Calculated properties

- monoclinic Zn2Cd2SiGeS8 [C2/m, No. 12]: PBEsol (remark: doubtful: it includes the strain energy of another functional's geometry) CdZnGeS4–CdZnSiS4 mixing energy (Imma endmembers as reference) -0.047 meV/atom